DFT results

* trigonal ordered Ga0.5Al0.5As (P3m1), -1% biaxial strain in the (0001) plane: AM05 theoretical smallest direct gap 0.830 eV
* trigonal PdReS2Se2 (P3m1): RPBE theoretical band gap 0.00 eV
* orthorhombic O2SnSr (Cmc21): rVV10 mean electron effective mass 0.35 electron masses
* Sc2BN3 (P4/mmm): AM05 (remark: doubtful: it includes the strain energy of another functional's geometry) formation energy -0.98 eV per atom
* monoclinic ordered Sn0.5Ge0.25Si0.25 (Cm), -0.8% uniaxial strain along [100]: GFN1-xTB (tight binding) volume 27.7 Å³ per atom
* tetragonal ordered In0.5Al0.5P (P-4m2), -1% uniaxial strain along [001]: PBEsol+D3(BJ) energy relative to the unstrained cell 0.452 meV/atom, uniaxial stress, positive in tension -0.630 GPa
* tetragonal AgCo2Pd2Si5 (P4mm): LDA density of states within about 0.2 eV of the Fermi level 0.518 states/eV per atom
* Au2In2SSe3 (C2): MACE-MPA-0 (machine-learned potential) (remark: doubtful: it relaxed to a cell whose proportions differ from the given one's by over 8%) bulk modulus 19 GPa
* rhombohedral ordered Sn0.25Ge0.75 (R3m): revPBE (remark: doubtful: it includes the strain energy of another functional's geometry) formation energy 0.06 eV per atom
* monoclinic Al2As4BGa (Cm): GGA-PBE volume 21.6 Å³ per atom
* orthorhombic ordered Mg0.375Cd0.625Te (Amm2), Amm2 order with 54% unlike pairs: PET-MAD-S 1.6+D3(BJ) (machine-learned potential) volume 33.9 Å³ per atom
* monoclinic Cu2GaInO4 (P2/m), on the lattice of Cu2InAlO4: GGA-PBEsol (remark: without LO-TO splitting) highest zone-center phonon frequency 721 cm⁻¹
* orthorhombic Ba2CdGeO5 (Pmm2): r²SCAN volume 16.9 Å³ per atom
* trigonal S5SeSn3 (P3m1), -1.5% biaxial strain in the (0001) plane: GGA-PBEsol hole mass (harmonic mean over directions) 0.476 m_e
* orthorhombic BiSbSe3 (Pnma), -2% uniaxial strain along [010]: PET-OMat-S+D3(BJ) (machine-learned potential) energy relative to the unstrained cell 1.773 meV/atom, uniaxial stress, positive in tension -1.080 GPa
* tetragonal hafnium oxide, -2% biaxial strain in the (001) plane: revPBE theoretical smallest direct gap 4.987 eV [expt.: unstrained HfO2 (phase not stated): smallest direct gap = 5.9 eV]